DFT results

| formula | space group | system | theory | ΔE vs. the undeformed cell [meV/atom] | average in-plane normal stress (+ tensile, − compressive) [GPa] |
|---|---|---|---|---|---|
| HgZn3STe3 | R3m | (0001) plane strained biaxially by +1.5% | PET-MAD-S 1.6 (machine-learned potential) | 3.361 | 1.256 |
| thortveitite-type indium digermanate | C2/m | (100) plane strained biaxially by -2.4% | TM | 10.46 | -5.068 |